Crystal  Symmetry  Theory  Remark  Energy relative to the WC-type phase [meV per atom]
TiN  P63/mmc  HSE06  doubtful: it includes the strain energy of another functional's geometry  -94.62
TaN  P-62m  PET-MAD-S 1.6 (machine-learned potential)  -  44.56